{"compound": "AlInGa10Te10Se2", "system": "2D sheet", "method": "PBEsol+D3", "energy of mixing from InGa5Te5Se and AlGa5Te5Se as such sheets [meV/atom]": -0.083}